* MgZn$_{3}$S$_{3}$Te (Pmn2$_{1}$): PBEsol harmonic average of the effective mass of holes over crystal directions 0.441 m₀, G$_{Hill}$ 25.10 GPa, modulus of elasticity (Hill average) 66.60 GPa, ν$_{VRH}$ 0.327, aggregate compressional wave velocity V$_{P}$ 4.828 km/s
* MgCd$_{3}$SeTe$_{3}$ (R3m): PBEsol harmonic average of the effective mass of holes over crystal directions 0.197 m₀, G$_{Hill}$ 14.09 GPa, modulus of elasticity (Hill average) 37.99 GPa, C$_{11}$ 65.23 GPa, C$_{12}$ 32.67 GPa
* potassium oxide (P4$_{2}$/mnm): LDA (VWN) (remark: doubtful) harmonic average of the effective mass of holes over crystal directions 4.384 m₀
* Be$_{2}$TeS (P2/m): r2SCAN+D3(BJ) harmonic average of the effective mass of holes over crystal directions 0.391 m₀, highest phonon frequency at q = 0 for the cell used in the calculation 610.7 cm^-1, enthalpy of mixing ΔH$_{mix}$ from the R-3m end members BeTe and BeS 40.72 meV atom⁻¹